monoclinic BaO₇Rh₄S (space group Cm, no. 8), middle dopant pair / DFT-HSE06 (remark: doubtful: it includes the strain energy of another functional's geometry) / pairwise interaction energy ΔE_int (positive = repulsive): 0.268 eV
monoclinic intermetallic RuOs₂Pd₄ (space group C2/m, no. 12) / DFT (LDA) / calculated energy gap: 0.0 eV